Calculated properties

formula, space group, theory, remark, highest zone-center phonon frequency [cm⁻¹]
monoclinic KBr2, C2/m, PBEsol, without LO-TO splitting, 212